DFT results

According to r2SCAN + SOC, PbLi2Cl4 [I-42d] has a spin splitting ΔEVB of 5 meV, a spin splitting of the conduction band of 22 meV and a spin-splitting coefficient α for conduction electrons of 0.27 eV Å. According to r2SCAN + SOC, SrTlIO6 [P-31c] has a spin splitting ΔEVB of 0.00 meV, a valence-band linear Rashba/Dresselhaus spin-splitting coefficient of 0.00 eV Å, a spin splitting of the conduction band of 0.00 meV and a spin-splitting coefficient α for conduction electrons of 0.00 eV Å. According to r2SCAN + SOC, Rb5I4Br [Immm] has a spin splitting ΔEVB of 0.00 meV, a valence-band linear Rashba/Dresselhaus spin-splitting coefficient of 0.00 eV Å, a spin splitting of the conduction band of 0.00 meV and a spin-splitting coefficient α for conduction electrons of 0.00 eV Å. At the r2SCAN + SOC level, Sr2P2Se6 [R-3] shows a spin splitting ΔEVB of 0.00 meV, a valence-band linear Rashba/Dresselhaus spin-splitting coefficient of 0.00 eV Å, a spin splitting of the conduction band of 0.00 meV and a spin-splitting coefficient α for conduction electrons of 0.00 eV Å. According to r2SCAN + SOC, CsPbBF4Cl2 [P-4m2] has a spin splitting ΔEVB of 0.00 meV and a spin splitting of the conduction band of 1700 meV. At the r2SCAN + SOC level, C2H10K4N2OPbSe4 [P-1] shows a spin splitting ΔEVB of 0.00 meV, a valence-band linear Rashba/Dresselhaus spin-splitting coefficient of 0.00 eV Å, a spin splitting of the conduction band of 0.00 meV and a spin-splitting coefficient α for conduction electrons of 0.00 eV Å. According to r2SCAN + SOC, U3CaNa4N8 [R-3m] has a spin splitting ΔEVB of 0.00 meV, a valence-band linear Rashba/Dresselhaus spin-splitting coefficient of 0.00 eV Å, a spin splitting of the conduction band of 0.00 meV and a spin-splitting coefficient α for conduction electrons of 0.00 eV Å. According to r2SCAN + SOC, K2Li2HfS4 [C2/m] has a spin splitting ΔEVB of 0.00 meV, a valence-band linear Rashba/Dresselhaus spin-splitting coefficient of 0.00 eV Å, a spin splitting of the conduction band of 0.00 meV and a spin-splitting coefficient α for conduction electrons of 0.00 eV Å. At the r2SCAN + SOC level, CaRb4Br6 [R-3c] shows a spin splitting ΔEVB of 0.00 meV, a valence-band linear Rashba/Dresselhaus spin-splitting coefficient of 0.00 eV Å, a spin splitting of the conduction band of 0.00 meV and a spin-splitting coefficient α for conduction electrons of 0.00 eV Å. According to r2SCAN + SOC, LiLa4CuO8 [Cmmm] has a spin splitting ΔEVB of 0.00 meV, a valence-band linear Rashba/Dresselhaus spin-splitting coefficient of 0.00 eV Å, a spin splitting of the conduction band of 0.00 meV and a spin-splitting coefficient α for conduction electrons of 0.00 eV Å. According to r2SCAN + SOC, C18H15ClN4O2 [P-1] has a spin splitting ΔEVB of 0.00 meV, a valence-band linear Rashba/Dresselhaus spin-splitting coefficient of 0.00 eV Å, a spin splitting of the conduction band of 0.00 meV and a spin-splitting coefficient α for conduction electrons of 0.00 eV Å. At the r2SCAN + SOC level, SrCs6Br8 [R-3] shows a spin splitting ΔEVB of 0.00 meV, a valence-band linear Rashba/Dresselhaus spin-splitting coefficient of 0.00 eV Å, a spin splitting of the conduction band of 0.00 meV and a spin-splitting coefficient α for conduction electrons of 0.00 eV Å. According to r2SCAN + SOC, Rb2Y2SnS6 [C2/m] has a spin splitting ΔEVB of 0.00 meV, a valence-band linear Rashba/Dresselhaus spin-splitting coefficient of 0.00 eV Å, a spin splitting of the conduction band of 0.00 meV and a spin-splitting coefficient α for conduction electrons of 0.00 eV Å. At the r2SCAN + SOC level, CaSe4Br6 [P-1] shows a spin splitting ΔEVB of 0.00 meV, a valence-band linear Rashba/Dresselhaus spin-splitting coefficient of 0.00 eV Å, a spin splitting of the conduction band of 0.00 meV and a spin-splitting coefficient α for conduction electrons of 0.00 eV Å. At the r2SCAN + SOC level, H2BOF3·H2O [P21/c] shows a spin splitting ΔEVB of 0.00 meV, a valence-band linear Rashba/Dresselhaus spin-splitting coefficient of 0.00 eV Å, a spin splitting of the conduction band of 0.00 meV and a spin-splitting coefficient α for conduction electrons of 0.00 eV Å. According to r2SCAN + SOC, HfSe3 [P21/m] has a spin splitting ΔEVB of 0.00 meV, a valence-band linear Rashba/Dresselhaus spin-splitting coefficient of 0.00 eV Å, a spin splitting of the conduction band of 0.00 meV and a spin-splitting coefficient α for conduction electrons of 0.00 eV Å. According to r2SCAN + SOC, Hf15SrO31 [P1] has a spin splitting ΔEVB of 3 meV and a spin splitting of the conduction band of 0.00 meV. At the r2SCAN + SOC level, AlHg2RbSe4 [I222] shows a spin splitting ΔEVB of 23 meV, a valence-band linear Rashba/Dresselhaus spin-splitting coefficient of 0.29 eV Å, a spin splitting of the conduction band of 0.00 meV and a spin-splitting coefficient α for conduction electrons of 0.10 eV Å. At the r2SCAN + SOC level, BiTeBr [P3m1] shows a spin splitting ΔEVB of 160 meV, a spin splitting of the conduction band of 130 meV and a spin-splitting coefficient α for conduction electrons of 2.2 eV Å. According to r2SCAN + SOC, PbSbF7 [P-1] has a spin splitting ΔEVB of 0.00 meV, a valence-band linear Rashba/Dresselhaus spin-splitting coefficient of 0.00 eV Å, a spin splitting of the conduction band of 0.00 meV and a spin-splitting coefficient α for conduction electrons of 0.00 eV Å. According to r2SCAN + SOC, Pb2SrO2Se [P21/m] has a spin splitting ΔEVB of 0.00 meV, a valence-band linear Rashba/Dresselhaus spin-splitting coefficient of 0.00 eV Å, a spin splitting of the conduction band of 0.00 meV and a spin-splitting coefficient α for conduction electrons of 0.00 eV Å. At the r2SCAN + SOC level, Y6PoO12 [R-3] shows a spin splitting ΔEVB of 0.00 meV, a valence-band linear Rashba/Dresselhaus spin-splitting coefficient of 0.00 eV Å, a spin splitting of the conduction band of 0.00 meV and a spin-splitting coefficient α for conduction electrons of 0.00 eV Å. According to r2SCAN + SOC, Li4VN3 [Ibca] has a spin splitting ΔEVB of 0.00 meV, a valence-band linear Rashba/Dresselhaus spin-splitting coefficient of 0.00 eV Å, a spin splitting of the conduction band of 0.00 meV and a spin-splitting coefficient α for conduction electrons of 0.00 eV Å. At the r2SCAN + SOC level, AgYSrS3 [Pnma] shows a spin splitting ΔEVB of 0.00 meV, a valence-band linear Rashba/Dresselhaus spin-splitting coefficient of 0.00 eV Å, a spin splitting of the conduction band of 0.00 meV and a spin-splitting coefficient α for conduction electrons of 0.00 eV Å.